BaNb4O11 (space group P6_322, No. 182), p-type carriers | HSE06+SOC | Seebeck coefficient α for a doping density of 1e+18/cm³ at 900 K 821 μV/K | Seebeck coefficient α for a doping density of 1e+19/cm³ at 900 K 623 μV/K | Seebeck coefficient α for a doping density of 1e+20/cm³ at 900 K 425 μV/K | Seebeck coefficient α for a doping density of 1e+21/cm³ at 900 K 227 μV/K
grumiplucite (Bi2HgS4), electrons in the conduction band | r2SCAN+SOC (remark: The undoped crystal's own electrons and holes change the coefficient by 10 μV/K or more up to 10¹⁸ per cm³ at 900 K, and the second set's often at heavier doping and lower temperature too. Those values hang on the gap, and on giving electrons and holes the same relaxation time. r2SCAN usually makes a gap too narrow. HSE06 gives these bands a gap of 1.35 eV) | Seebeck coefficient α for a doping density of 1e+18/cm³ at 900 K -529 μV/K | Seebeck coefficient α for a doping density of 1e+19/cm³ at 900 K -352 μV/K | Seebeck coefficient α for a doping density of 1e+20/cm³ at 900 K -177 μV/K | Seebeck coefficient α for a doping density of 1e+21/cm³ at 900 K -48 μV/K
YAg3Se3 (space group R-3, No. 148), electrons in the conduction band | r2SCAN+SOC | Seebeck coefficient α for a doping density of 1e+18/cm³ at 900 K -419 μV/K | Seebeck coefficient α for a doping density of 1e+19/cm³ at 900 K -231 μV/K | Seebeck coefficient α for a doping density of 1e+20/cm³ at 900 K -90 μV/K
ordered Ba0.5Sr0.5S (space group R-3m, No. 166), p-type carriers | r2SCAN+SOC | Seebeck coefficient α for a doping density of 1e+18/cm³ at 900 K 782 μV/K | Seebeck coefficient α for a doping density of 1e+19/cm³ at 900 K 584 μV/K | Seebeck coefficient α for a doping density of 1e+20/cm³ at 900 K 388 μV/K | Seebeck coefficient α for a doping density of 1e+21/cm³ at 900 K 210 μV/K